lithium aluminum sulfide (LiAlS<sub>2</sub>) in I-42d by PET-OMAD-S (machine-learned potential) (remark: without LO-TO splitting) -> highest optical phonon frequency at Γ 430 1/cm
lanthanum cobalt lead silicide (La<sub>2</sub>Co<sub>2</sub>PbSi) in P4mm by HSE06 hybrid DFT (remark: without LO-TO splitting) -> highest optical phonon frequency at Γ 229 1/cm
AgBS<sub>2</sub> in C2/c, biaxial ε<sub>∥</sub> = -1%, (001) plane by rVV10 (remark: without LO-TO splitting) -> highest optical phonon frequency at Γ 774 1/cm
BaSr3Cl4I4 in I4mm by r2SCAN meta-GGA (remark: without LO-TO splitting) -> highest optical phonon frequency at Γ 159 1/cm
As<sub>3</sub>CdO<sub>6</sub>Tl in R3 by r2SCAN meta-GGA (remark: without LO-TO splitting) -> highest optical phonon frequency at Γ 813 1/cm
D019 GaTi<sub>3</sub> by r2SCAN meta-GGA (remark: without LO-TO splitting) -> highest optical phonon frequency at Γ 297 1/cm
intermetallic PtAu<sub>5</sub> in Cmmm, -3.6% biaxial strain in (100), no Poisson relaxation by EAM (force field) (remark: without LO-TO splitting) -> highest optical phonon frequency at Γ 160 1/cm
indium gallium phosphide (InGa<sub>5</sub>P<sub>6</sub>) in Pmm2 by r2SCAN meta-GGA (remark: without LO-TO splitting) -> highest optical phonon frequency at Γ 387 1/cm